DFT results

With HSE06, we obtain for K$_{4}$Sr$_{2}$TiP$_{4}$ (No. 9) a theoretical direct gap E$_{g}$^dir of 2.20 eV and a theoretical E$_{g}$ (with SOC) of 2.14 eV. With r²SCAN, we obtain for SrReF6 (Fm-3m) a largest spin magnetic moment in an atom-centered sphere of 1.49 μB. Calculations on CsNiGaF$_{6}$ (No. 149) with r²SCAN+U yield an effective mass of electrons of 31.00 mₑ. With r²SCAN, we obtain for alpha-Sn (Fd-3m) an ε″ (interband, 0.5 eV) of 4.4, an ε″ (interband, 0.75 eV) of 6.1, an ε″ (interband, 1 eV) of 9.8, an ε″ (interband, 1.25 eV) of 22, an ε″ (interband, 1.5 eV) of 22 and an ε″ (interband, 2 eV) of 14. Calculations on Ba3V2S7 (P63) with r²SCAN+rVV10 yield a hole effective mass along the c axis of 0.62 mₑ. Calculations on RbBaCrH6 (F-43m) with HSE06 yield a theoretical energy gap of 4.74 eV. Calculations on Na$_{2}$Co(H$_{2}$P$_{2}$O$_{7}$)$_{2}$·4H$_{2}$O (No. 11) with r²SCAN+U+rVV10 yield a magnetic moment per atom of 0.00 Bohr magnetons per atom. Calculations on MgTi$_{8}$S$_{16}$ (No. 164) with r²SCAN+rVV10 yield a ρλ along the worst axis of 321 ×10⁻¹⁶ Ω m².